Computed values

r2SCAN predicts that an O atom (bonded to 4 In; 3.71 Å from the defect) at an O vacancy holding two H (charge +2; as one H on metal and a hydroxyl; the missing O was bonded to 2 In and 2 Zn; nearest metals Zn at 2.2 Å, In at 2.2 Å, Zn at 2.3 Å, In at 2.6 Å and In at 2.9 Å) in amorphous InZnO_x (In/Zn = 2/1) (remark: not checked against measurements; a learned potential made the glass; includes a lasting rearrangement of the glass; without the cell's charged background, about 0.2 eV higher per unit of positive charge; with the core hole its sign may differ) has an O 1s binding energy shift in the initial-state approximation, relative to the O mean in the pristine film of 0.45 eV and an initial-state O 1s core-level binding energy shift relative to the same atom in the defect-free structure of 0.11 eV.

DD-PBE0 on HSE06 geometries gives C$_{\mathrm{O}}$–S$_{\mathrm{O}}$ in baddeleyite-type HfO$_2$ (charge -1, spin 1/2, on the O site with 4 Hf at a mean 2.20 Å and the O site with 3 Hf at a mean 2.08 Å, about C1 symmetry, nucleus: Hf with 6 O at 2.08 to 2.31 Å and 1 C at 2.17 Å, 2.17 Å from the atom with the most spin) (remark: this charge is never the stable one) a local spin population from Voronoi analysis of 0.091 electrons.

RPBE//rev-vdW-DF2 gives CH$_3$OH adsorbed on the Mo(110) surface precovered with 8.9 × 10^14 Cl atoms/cm² (1.12 nm² of surface per periodic cell) (remark: the same calculation in rev-vdW-DF2 missed its lab check on clean surfaces; it binds differently on the clean surface) a ΔE$_{ads}$ relative to the clean surface (positive = weaker adsorption) of 0.40 eV.

rev-vdW-DF2 with spin-orbit coupling predicts that a 4-layer stack of GaSe in AbbA BccB AbbA BaaB stacking (sites lettered from the bottom, anions in capitals) (remark: not checked against measurements) has a V_2 − V_1 (mean electrostatic potential at each layer's atoms, layers numbered from the bottom) of -13.3 mV, a V_3 − V_2 (mean electrostatic potential at each layer's atoms, layers numbered from the bottom) of 25.8 mV and a V_4 − V_3 (mean electrostatic potential at each layer's atoms, layers numbered from the bottom) of -12.8 mV.

r2SCAN gives N$_{\mathrm{O}}$–V$_{\mathrm{O}}$ in rhombohedral perovskite AlLaO$_3$ (minimum-energy configuration at every charge state) (remark: rough, as the host's stress is far from linear; not checked against measurements) a relaxation volume in charge state 0 of 1.2 Å^3.

optB88-vdW//rev-vdW-DF2 gives AlH$_3$F on the Al/Ru-terminated (110) surface of RuAl (remark: the same calculation in rev-vdW-DF2 missed its lab check) a formation energy relative to Al(s), HF(g) and H$_2$(g) of -4.03 eV.

r2SCAN+rVV10 gives MoF6 adsorbed on bare TiN(111), ending in Ti (coverage 1.08 per nm², reacted: split into MoF2 (on Ti) and 4 × F (on Ti), 4 Mo-F bonds opened) (remark: this method missed its lab check; the slab's magnetism is unchecked; the slab's magnetism is probably much exaggerated; other products may be lower) a reaction energy for chemisorption from the gas, with reaction at the surface (negative = exothermic) of -12.02 eV.

RPBE//rev-vdW-DF2 gives the dissociation step *Ir(CH$_2$CHCH$_2$)$_3$ → *Ir(CH$_2$CHCH$_2$)$_2$ + *CH$_2$CHCH$_2$ on the (100) facet of Ir a reaction barrier measured from the adsorbed reactant of 0.47 eV and an apparent activation barrier, referenced to the gas-phase reactant of 0.27 eV.

r2SCAN predicts that tantalum segregated at the W(001)∥TiN(001) coincidence interface (1 solute per 0.80 nm², 8:9 surface unit cell match, twist angle 45°, TiN strain -0.2% and -0.2%) (remark: not checked against measurements; an idealized interface, with no sites tried inside the TiN) has a segregation energy at the preferred site with respect to the substitutional position in bulk W (negative = exothermic) of -0.11 eV.

HSE06 on r2SCAN geometries gives an O atom (bonded to 1 Ga and 2 Zn; to 1 Ga and 3 Zn without the defect; 2.70 Å from the defect) at an O vacancy holding one H (charge +1; as H on metal; the missing O was bonded to 2 Ga and 2 Zn; nearest metals Ga at 1.8 Å, Ga at 1.9 Å, Zn at 2.5 Å, Zn at 2.7 Å and Zn at 3.3 Å) in amorphous phase of In-Ga-Zn-O with 1:1:4 cation stoichiometry (remark: such values missed their lab check; a learned potential made the glass; includes a lasting rearrangement of the glass) an oxygen-17 quadrupolar coupling C_Q of 4.69 MHz.

r2SCAN+rVV10 predicts that the reaction Ge-H* + Ti(OiPr)4 → Ge-OiPr* + TiH(OiPr)3 (ligand's swap with surface hydrogen) on H-passivated Ge(100)-(2×1), each dimer atom bonded to one H (cell cross-section 1.28 nm² parallel to the surface) (remark: crowded by its periodic images) has a d(Ge–O) at the TS (bond formed) of 1.89 Å, a d(Ti–H) at the TS (bond formed) of 1.83 Å, a R(Ge-H) in the transition-state geometry, bond broken of 2.16 Å, a R(Ti-O) in the transition-state geometry, bond broken of 2.13 Å and a lower bound on the TS imaginary frequency of 53 cm⁻¹.

r2SCAN gives a freestanding [0001]-oriented nanowire, 1.06 nm in diameter, of Al$_3$Ni$_2$ (P$\bar{3}$m1, trigonal) (32-atom Al$_{19}$Ni$_{13}$ repeat unit) (remark: this method missed its lab check on elements' work functions) a workfunction ϕ of 4.60 eV.

r2SCAN on r2SCAN+rVV10 geometries gives reacted GaMe3 (split into C2H6Ga (on Si) and CH3 (on Si)) on bare Si(111), with adatoms and rest atoms (2×2) (coverage 0.65 per nm²) (remark: the real surface's full reconstruction is left out; other products may be lower) an adsorbate-induced vacuum level shift relative to the adsorbate-free surface of -0.47 eV.

HSE06 predicts that oxygen substituting for carbon with added hydrogen close to the interface of SiO$_2$ with the (0001) and (000-1) faces of 4H-SiC (in the 4H-SiC, 4.2 Å away from interface 1 with SiO$_2$, Si face (0001)) (remark: one site in one model) has a net spin moment of the cell at charge -1 of 0.00 Bohr magnetons.

G0W0@ωB97X-D3(BJ)//ωB97X-D3(BJ) predicts that gaseous Hf(NH2)(NMe2)2 (name: amidobis(dimethylamido)hafnium) (remark: not checked against measurements) has an ionization energy of occupied level 7, counted from the highest, degenerate levels grouped of 12.7 eV, an ionization energy of occupied level 8, counted from the highest, degenerate levels grouped of 12.9 eV, an ionization energy of occupied level 9, counted from the highest, degenerate levels grouped of 13.2 eV, an ionization energy of occupied level 10, counted from the highest, degenerate levels grouped of 13.8 eV, an ionization energy of occupied level 11, counted from the highest, degenerate levels grouped of 15.0 eV and an ionization energy of occupied level 12, counted from the highest, degenerate levels grouped of 15.3 eV.

HSE06 gives an O vacancy in amorphous In-Ti oxide (In:Ti = 5:1) (mean over 3 sites with 3 In + 1 Ti around the O site) (remark: a learned potential made the glass; not checked against measurements; the RPA puts such levels lower in energy; single trapped electrons weren't searched, and may be lower in hybrids; leaves out sites that trap nothing; some of its traps are shallow in r2SCAN, and may ionise in a larger cell) an E$_c$ − ε(2+/0) of -0.58 eV, a CTL (+2/0) depth from the CBM, including any downhill hop at each charge of -0.69 eV and an ε(+2/0) referenced downward from E$_{CBM}$, both charge states constrained to one site of -0.24 eV.

rev-vdW-DF2//r2SCAN+rVV10 predicts that the reaction N-H* + Zr(MeCp)2Me(OMe) → N-Zr(MeCp)2(OMe)* + CH4 (first ligand exchange) on (0001) surface of β-Si$_3$N$_4$ covered with NH$_2$ (6.0 nm⁻²) and NH (6.0 nm⁻²) (calculated in a cell of 1.50 square nanometers) (remark: not checked against measurements) has an adsorption energy E$_{ads}$ of the reactant (negative = exothermic) of -0.68 eV, a ΔE$_{rxn}$ (separated reactants → separated products) of -0.98 eV, a reaction energy from separated reactants to separated products at the most favorable site found of -1.28 eV, a ΔE$_{rxn}$ from separated reactants to products still adsorbed on the surface of -1.15 eV and an energy change on desorption of the product molecule (adsorbed → gas) of 0.17 eV.

HSE06 predicts that a Si vacancy with added H near the interface of HfO2/SiO2 on Si(001) (3.0 Å into the Si from interface 1, the upper (001) face of Si against SiO2) (remark: one site in one model; not checked against measurements) has a binding energy with respect to the hydrogen interstitial 6.5 Å deep in the silicon (positive when bound) for a Fermi level at the silicon conduction band edge of 1.97 eV.

HSE06 band edges on the r2SCAN+rVV10 line-up predicts that an orthorhombic (Pca2_1) ZrO$_2$(001) ferroelectric capacitor with Ti-terminated TiN(111) electrodes at zero bias (8 cation planes thick, rock-salt TiN strained to fit the film, abrupt single-domain model, polarization counted from cubic fluorite, with 1/2 H added for each outermost cation at its top interface, polarized away from the top interface) (remark: this method missed its lab check; a band edge is near the Fermi level in r2SCAN+rVV10, so carriers may spill into the film; electrons in the film probably pin an interface's barrier) has an n-type Schottky barrier with polarisation pointing away from the interface of 1.13 eV, a Φ$_n$ (P pointing toward the interface) of 0.67 eV, a hole SBH at the interface on the tail side of the polarization vector of 4.44 eV and a hole barrier height for polarization directed toward the interface of 4.90 eV.

r2SCAN predicts that cleavage along the (110) plane of BaO$_3$Zr (Pm$\bar{3}$m, cubic) (ideal cubic perovskite, cut sharing one atomic plane between the two sides, O terminating both halves) (remark: this cut was chosen for its relaxed work, and a flat one may break fewer bonds) has a decohesion energy without relaxation at a separation of 0.15 Å beyond the equilibrium interplanar spacing of 0.116 J/m^2, a decohesion energy without relaxation at a separation of 0.3 Å beyond the equilibrium interplanar spacing of 0.404 J/m^2, a decohesion energy without relaxation at a separation of 0.45 Å beyond the equilibrium interplanar spacing of 0.787 J/m^2, a decohesion energy without relaxation at a separation of 0.6 Å beyond the equilibrium interplanar spacing of 1.211 J/m^2, a decohesion energy without relaxation at a separation of 0.8 Å beyond the equilibrium interplanar spacing of 1.778 J/m^2 and a decohesion energy without relaxation at a separation of 1.05 Å beyond the equilibrium interplanar spacing of 2.423 J/m^2.

r2SCAN predicts that Li on Ga's site next to interstitial F in wurtzite GaN (P63mc) (charge -1) (remark: such values missed their lab check) has an initial-state ΔBE(N 1s) vs. defect-free crystal (single atom at r = 2.0 Å from defect center) of -1.69 eV, a mean initial-state N 1s binding energy shift of 2 atoms at 2.2 Å from the defect centre, relative to the pristine crystal of -1.58 eV, an initial-state ΔBE(N 1s) vs. defect-free crystal (single atom at r = 2.3 Å from defect center) of 1.73 eV, an initial-state ΔBE(N 1s) vs. defect-free crystal (single atom at r = 3.4 Å from defect center) of -0.41 eV and an initial-state ΔBE(N 1s) vs. defect-free crystal (single atom at r = 3.5 Å from defect center) of -0.20 eV.

r2SCAN+rVV10 gives a C atom (bonded to O and Co, and to Ta of the surface; one of 4 alike) of intact adsorbed dicobalt hexacarbonyl tert-butylacetylene on bare, distorted (100) surface of cubic TaN (adsorbate coverage of 0.65 per nm²) (remark: the thin slab distorts; the surface is metastable, as it has a lower form; a lower magnetic state wasn't used; partly dissociated, with a bond stretched by over 18%) a C–O bond length of 1.25 Å, a C–Co bond length of 1.75 Å, a distance from adsorbate C to the bonded surface Ta atom of 2.23 Å and a vertical distance above the highest heavy atom of the adsorbate-free surface of 1.6 Å.

r2SCAN + Kubo-Greenwood on PBEsol geometries predicts that random substitution of aluminum by silicon in AlRh (Pm$\bar{3}$m, cubic) (concentration 12% on the aluminum sublattice, 6.1 per 100 sites overall, frozen ions, orientationally averaged) (remark: the extrapolation to zero broadening is over 20% unsure) has a residual resistivity ρ$_0$ of 9.5 uOhm cm and a concentration-normalised residual resistivity of the defects of 1.5 μΩ cm per % of sites.

RPBE//r2SCAN+rVV10 gives the reaction Ga(Me2amd)* + F* + H(Me2amd)(g) → Ga(Me2amd)2* + HF(g) (Me2amd = N,N'-dimethylacetamidinate) at a top Ga atom (originally bonded to 6 F) on GaF3(01-12) at its sixfold site (2.01 nm² cell) (remark: not checked against measurements; a state may be metastable) a ligand uptake energy (negative = exothermic) of 1.83 eV.

r2SCAN on r2SCAN+rVV10 geometries predicts that a polar o-phase (Pca21) Hf$_{0.5}$Zr$_{0.5}$O$_2$ (100) film with 6 layers of metal ions and vacuum on both sides (P along the c axis, layer-ordered Hf/Zr with one cation species per plane, (1×2) in-plane cell, bare surfaces, 2 In on Hf sites and 1 O vacancy per 51 Å², dopants at the film centre) (remark: not checked against measurements; the doped film is only metastable; includes a rearrangement of a face) has an In solution energy with bixbyite In$_2$O$_3$ as the In source and monoclinic HfO$_2$ as the sink of 0.781 eV per In.

PBEsol predicts that the band of the bend of OH bonded to In and Zr (the lower in wavenumber of 2 such; one mode per cell) at the reacting site before the step O-ZrCl3* + H2O → O-ZrCl2(OH)* + HCl (earlier: ZrCl4 binds at O-H and loses Cl as HCl) on amorphous InGaZnO$_4$ surface with 6.9 OH groups per nm² (cell covering 1.2 square nanometres) (remark: not checked against measurements; one small patch, and a learned potential made the glass; other bonds also changed, which the equation doesn't show) has an infrared intensity per cell for polarization perpendicular to the surface of 72 km/mol.

PBEsol ΔSCF on r2SCAN+rVV10 geometries predicts that a C atom (in C6H15InN; bonded to 2 H, N and C) of the adsorbed product of the step O-H* + InMe2(dmp) → O-InMe(dmp)* + CH4 (dmp = 3-dimethylaminopropyl) on hydroxylated wurtzite ZnO(0001) with a bridging OH density of 5.6 × 10¹⁴ cm⁻² (adsorbate coverage of 0.92 per nm²) (remark: not checked against measurements; the slab has an unscreened polarization field; the product may have lower forms) has a core-level C 1s binding-energy shift (relative to C bonded to 2 H, N and C in gaseous InMe2(dmp)) of -2.07 eV.

r2SCAN predicts that an isolated 1.14 nm thick (110) slab of Cu (Fm$\bar{3}$m, cubic) (9 atomic layers thick, top surface covered by an ordered oxygen overlayer at 5.5 atoms nm⁻²) has a density of states at the Fermi energy per conductor atom of 0.292 states/(eV atom).

PBEsol (partly with r2SCAN force constants) + T-matrix and Boltzmann transport gives the Li$_{\mathrm{C}}$ defect in 3C-CSi (net charge +1, 2 unpaired e⁻, Li relaxes off-site to a V-Li_i-like complex, no scattering by free electrons or holes) (remark: the same calculation in r2SCAN missed its lab check on dopants that give free carriers; the defect's scattering is probably a little low; leaves out scattering by the defect's spin or reorientation; may not be converged in the phonon mesh; from a small supercell, whose images affect the defect strongly; rough, as an atom is too loosely held to be harmonic; sensitive to a small gap between the defect's levels) a n$_{defect}$ for a 10% reduction in κ$_L$ at 300 K of 6.1e+17 cm⁻³ and a n$_{defect}$ for a 50% reduction in κ$_L$ at 300 K of 1.2e+19 cm⁻³.

DD-RSH-CAM predicts that the Nb$_{\mathrm{Cd}}$ defect in wurtzite CdSe (remark: spin-orbit coupling matters here, and is left out; less sure for a partly filled d or f shell) has an ε(3+/2+) − E$_v$ of 0.35 eV, an E$_c$ − ε(3+/2+) of 1.75 eV, an ε(2+/+) − E$_v$ of 0.72 eV and an E$_c$ − ε(2+/+) of 1.38 eV.

r2SCAN+rVV10 predicts that a surface W atom (bonded to 10 W, and to Cl of the adsorbate; level with the adsorbate-free surface's top heavy atom; one of 6 alike) beside the adsorbed product of the step TiCl2* → TiCl* + Cl* (earlier: TiCl4 dissociates at its bond to Cl, then the fragment gives Cl to the face) on bare (110)-oriented tungsten surface (adsorbate coverage of 0.88 per nm²) (remark: the product may have lower forms) has a shortest W-W bond distance of 2.64 Å, a longest W–W bond length of 3.21 Å and a surface–adsorbate W–Cl bond length of 2.48 Å.

binary-encounter-Bethe (BEB) theory on Hartree-Fock orbitals with an ωB97M-V threshold gives gaseous SiCl3(dmp) (name: trichloro(3-dimethylaminopropyl)silane) (remark: this method missed its lab check) a peak total electron-impact ionisation cross-section of 26.6 Å².